Computed values

- YIn(BO$_3$)$_2$ in R$\bar{3}$: r2SCAN energy of formation -2.82 eV/atom
- Hf(CN$_2$)$_2$ in Pbcn: r2SCAN density 3.80 g/cm³, energy above competing phases 24 meV/atom, cohesive energy 6.46 eV/atom
- Ta-Mn-Fe compound Ta$_2$MnFe$_3$ in P6$_3$/mmc, (0001) surface plane: r2SCAN adsorption energy of Cl by r2SCAN -2.25 eV
- Ba$_6$ThO$_8$ (barium thorium oxide) in Fm$\bar{3}$m, (110) surface plane: r2SCAN surface energy 0.69 J/m2
- (110) Zn$_4$SeS$_3$ surface in P$\bar{4}$3m: band alignment in G0W0 (on r2SCAN's bands) ionisation energy by G0W0 7.20 eV
- Rb-Pt-Hg compound Rb$_3$Pt$_2$Hg$_7$ in I4/mmm: r2SCAN+rVV10 energy of formation -0.24 eV/atom
- LaSb (lanthanum antimonide) in P4/mmm, (101) surface plane: r2SCAN+rVV10 surface energy 0.76 J/m2
- W$_2$Si (tungsten silicide) in Fddd: r2SCAN spin polarisation of the current, negative for the minority spin 0.00 %, lowest plasma frequency of any direction 2.72 eV, highest plasma frequency of any direction 3.95 eV, resistivity times mean free path 18.8 10⁻¹⁶ Ω m², resistivity times mean free path, along the best axis 14.1 10⁻¹⁶ Ω m², resistivity times mean free path, along the worst axis 26.3 10⁻¹⁶ Ω m²